Computed values

SevenNet-l3i5 (machine-learned potential) predicts that ordered InBr<sub>0.5</sub>Cl<sub>0.5</sub> [Pm, #6] has a volume of 32.8 Å³ per atom.
PBEsol gives NaLiCuPS<sub>4</sub> [I-4, #82] a volume of 19.2 Å³ per atom.
HSE06 gives AlB<sub>2</sub>P<sub>2</sub>Sb [P3m1, #156] a volume of 16.7 Å³ per atom.
PBEsol gives Au<sub>2</sub>CdSiS<sub>4</sub> [Pmn2<sub>1</sub>, #31] a volume of 21.4 Å³ per atom.